HSE06 hybrid DFT gives an Al atom occupying a Zn lattice site complexed with the S vacancy in zinc-blende ZnS a defect magnetic moment μ in the q = +3 state of 0 μ_B, a defect magnetic moment μ in the q = +1 state of 0 μ_B and a defect magnetic moment μ in the q = -1 state of 0 μ_B.

r2SCAN meta-GGA gives the neutral Ti vacancy in Ti₂Cu (space group I4/mmm, No. 139) (Ti-rich) (remark: ends as Cu on Ti's site beside a vacancy of Cu) an energy of formation with atoms fixed at their unrelaxed positions of 3.18 eV and a net moment change of 0.0 μ_B.

r2SCAN meta-GGA gives a (001)-oriented Y₂ZnO₄ surface (space group C2/m, No. 12) (O-terminated, with Y beneath) a surface energy σ of 0.85 J m-2.

HSE06 hybrid DFT predicts that Cl on O's site next to Mg on Cu's site in Cu2O (space group Pn-3m) (remark: Cl_O–Mg_Cu can rearrange into a lower defect; the host may rearrange around Cl_O(-1); the host may rearrange around Mg_Cu(-1)) has a binding energy (Fermi level at the conduction band minimum, > 0 is attractive) of 0.51 eV.

HSE06 hybrid DFT predicts that interstitial H in LaAs2P3 (space group P21/m) has a (0/+1) defect level above the top of the valence band of 0.07 eV and a (0/+1) defect level below the bottom of the conduction band of 0.02 eV.

HSE06 hybrid DFT gives a Mg atom occupying a Ga lattice site in Zn₂GaO₂N (space group Cmc2₁, No. 36) a (-1/0) defect level above the top of the valence band of 0.93 eV and a (-1/0) defect level below the bottom of the conduction band of 1.71 eV.

r2SCAN+rVV10 gives a substitutionally disordered alloy of Mo(Se₁₋ₓOₓ)₂ (x = 0.0285) (space group R3m, No. 160) an average volume per atom of 20.5 Å³ per atom.

r2SCAN with HSE06 band edges predicts that a Ga-on-As antisite defect in Ga₂Al₂As₂O₉ (space group Pbam, No. 55) (remark: further charges may be stable) has a spectral width of the emission at room temperature (h⁺ capture, initial q = -1) of 0.70 eV.

r2SCAN meta-GGA gives a (010)-oriented Sr₂YGaS₅ surface (space group Cmc2₁, No. 36) (S-terminated, with S beneath, from the bulk band edges) an ionization energy of 6.79 eV.

HSE06 hybrid DFT predicts that C on Al's site next to Zr on Al's site in alpha-Al2O3 (space group R-3c) has a metastable (+1/+2) defect level above the top of the valence band of 4.34 eV and a metastable (+1/+2) defect level below the bottom of the conduction band of 3.77 eV.

HSE06 hybrid DFT gives an As atom occupying a Si lattice site in lanthanum pyrosilicate (space group C2/m, No. 12) a (-1/+1) defect level above the top of the valence band of 3.61 eV, a (-1/+1) defect level below the bottom of the conduction band of 2.61 eV, a (-3/-1) defect level above the top of the valence band of 5.45 eV and a (-3/-1) defect level below the bottom of the conduction band of 0.77 eV.

r2SCAN with HSE06 band edges predicts that a Se atom occupying a Sb lattice site in Nb₂Ir₂GaSb (space group I-42d, No. 122) (in the growth that favours it most) (remark: further charges may be stable) has a formation energy ΔEf with the Fermi level at the center of the bandgap of 1.09 eV.

r2SCAN meta-GGA gives a dilute Si solute in YNi2Al3 (space group P6/mmm) (remark: it replaces Al; with a chemical potential of -0.92 eV for the replaced atom) an enthalpy of solution from the pure element of -0.95 eV.

r2SCAN meta-GGA gives the (110) surface of Heusler Co2MnGa (space group Fm-3m) (ending in Co2MnGa over Co2MnGa) a local magnetic moment of the topmost Mn atoms of 3.45 μ_B and a local magnetic moment of the topmost Co atoms of 1.56 μ_B.

HSE06 hybrid DFT predicts that a Cu atom occupying a Ti lattice site in lead zirconate titanate 50/50 (space group R3m, No. 160) has a ZPL for capture of a valence-band hole (initial charge state -3) of 2.59 eV, a relaxation energy for hole capture in charge state -3 of 1.54 eV, a mean energy of the phonons coupled to hole capture by a centre of charge -3 of 34 meV, a classical NMP hole-capture barrier (initial charge state -3) of 0.18 eV, an Eem (radiative h⁺ capture, initial charge -3) of 1.05 eV and a spectral width of the emission at room temperature (h⁺ capture, initial q = -3) of 0.71 eV.

DD-RSH-CAM gives a Mo atom occupying a Zr lattice site in ferroelectric orthorhombic zirconium(IV) oxide (remark: further charges may be stable) a zero-phonon line energy E_ZPL for capture of an electron by the defect with charge +1 of 3.53 eV, a lattice relaxation energy for electron capture by the +1 charge state of 1.06 eV, an average phonon energy for electron capture in charge state +1 of 79 meV, a lower limit of the Huang-Rhys parameter for electron capture at q = +1 of 13.4, a configuration-coordinate crossing-point barrier for electron capture by the +1 charge state of 1.44 eV and a peak photon energy emitted if electron capture by the +1 charge state is radiative of 2.47 eV.

r2SCAN meta-GGA predicts that a self-trapped electron polaron in CaMg₃GeN₄ (space group Cm, No. 8) (remark: no self-trapped carrier was found) has a self-trapping energy of 0.00 eV.

r2SCAN with HSE06 band edges gives a Mg-on-Zr antisite defect in Mg₆ZrO₈ (space group Fm-3m, No. 225) (in the growth that favours it most) (remark: further charges may be stable; The perfect crystal gains by a distortion that a defect or a carrier set off in another calculation, so it is probably unstable at 0 K, and these numbers are for the undistorted form) a formation energy at the VBM for charge state -1 of 3.00 eV and a formation energy at the VBM for charge state -2 of 5.32 eV.

r2SCAN meta-GGA predicts that the (110) surface of In2AlN3 (space group Cmc21) (ending in InAlN over N, from the bulk band edges) has an E_vac − E_CBM of 4.31 eV.

r2SCAN meta-GGA predicts that the (100) surface of Sc8RhPd2 (space group C2/m) (ending in Sc over Pd, Sc and Sc) has a mean tensile surface stress (τ11 + τ22)/2 of -0.2 N/m.

r2SCAN+rVV10 with HSE06 band edges gives the Mg vacancy in MgCd₂Se₂S (space group Cmc2₁, No. 36) an emission linewidth at room temperature for electron capture by the -1 charge state of 0.37 eV.

HSE06 hybrid DFT gives a Lu atom occupying a Hf lattice site complexed with Li at an interstitial site in baddeleyite-type hafnium(IV) oxide (remark: some electrons of Lu_Hf–Li_i(-2) may be the host's own; some electrons of Li_i(-1) may be the host's own) a binding energy ((Lu_{Hf}–Liᵢ)⁻² formed from Lu_{Hf}⁻¹ + Liᵢ⁻¹, > 0 is attractive) of -0.03 eV.

r2SCAN with HSE06 band edges predicts that a F atom occupying a S lattice site in cubic spinel AgIn₅S₈ (space group F-43m, No. 216) (site 16e at 0.87 0.87 0.87) has a (0/+1) defect level above the top of the valence band of 0.94 eV and a (0/+1) defect level below the bottom of the conduction band of 0.01 eV.

r2SCAN+rVV10 gives a (11-1)-oriented V₂Te₉ surface (space group C2/c, No. 15) (Te-terminated, with Te and Te beneath, from the bulk band edges) an ionization energy of 4.67 eV.